[r²SCAN] Mg₃ScAlN₄ [#186]: formation energy = -1.23 eV per atom
[r²SCAN] YAu₃O₆ [#12]: formation energy = -1.06 eV per atom
[r2SCAN+rVV10] ordered In₀.₅Al₀.₅F₂ [#127]: formation energy = -3.19 eV per atom
[r²SCAN] Eu₃Cu₂Se₄ [#58]: formation energy = -1.50 eV per atom
[optB86b-vdW] SnSb₄Se₄ [#164]: formation energy = -0.24 eV per atom
[SCAN] Ba3SiSe5 [I4/mcm]: formation energy = -1.80 eV per atom
[r2SCAN+U] Fe3MoO6 [Pna21]: formation energy = -1.73 eV per atom
[r²SCAN] Ti₃Mn₄AlH [#119]: formation energy = -0.23 eV per atom
[r2SCAN+U] CrMo₂O₆ [#136]: formation energy = -2.12 eV per atom
[r²SCAN] BeNb₃O₆ [#36]: formation energy = -2.58 eV per atom
[r²SCAN] LaNiSb [#216]: formation energy = -0.94 eV per atom
[r²SCAN] Ag₂Ir₂O₅ [#166]: formation energy = -0.43 eV per atom
[r²SCAN] HfAsN₃ [#31]: formation energy = -0.49 eV per atom
[r²SCAN] YCoIn₂ [#10]: formation energy = -0.36 eV per atom
[r2SCAN+U] HoCrO₄ [#88]: formation energy = -2.81 eV per atom
[r²SCAN] Cu₃NbO₄ [#197]: formation energy = -1.44 eV per atom
[r2SCAN+rVV10] RhVS₄ [#13]: formation energy = -0.76 eV per atom
[r²SCAN] SrBe₃O₄ [#190]: formation energy = -2.99 eV per atom
[r²SCAN] Ti3Ni2Al [Fd-3m]: formation energy = -0.44 eV per atom
[HSEsol] BaSb₂Te₄ [#122]: formation energy = -0.57 eV per atom
[r²SCAN] NiAl3O4(OH)4 [P-1]: formation energy = -2.13 eV per atom
[r²SCAN] SiB₄CO₆ [#216]: formation energy = -2.14 eV per atom
[r2SCAN+U] Ni₇Fe₂₂O₄₀ [#2]: formation energy = -1.62 eV per atom
[r²SCAN] Sn₅Si [#6]: formation energy = 0.06 eV per atom
[r²SCAN] RhPt₃Zn₄ [#123]: formation energy = -0.59 eV per atom
[r²SCAN] YMnFeB₂ [#119]: formation energy = -0.36 eV per atom
[r2SCAN+rVV10] BiIn3Te6 [P21/m]: formation energy = -0.35 eV per atom
[r2SCAN+rVV10] YCuNiS₄ [#69]: formation energy = -0.88 eV per atom
[r2SCAN+rVV10] Co₂GeTe₅ [#10]: formation energy = -0.15 eV per atom
[r²SCAN] SrNiAg [#11]: formation energy = -0.13 eV per atom
[r²SCAN] LaPaB₈ [#136]: formation energy = -0.61 eV per atom
[r2SCAN+U+rVV10] Sr2Mn2NCl5 [P-421m]: formation energy = -1.99 eV per atom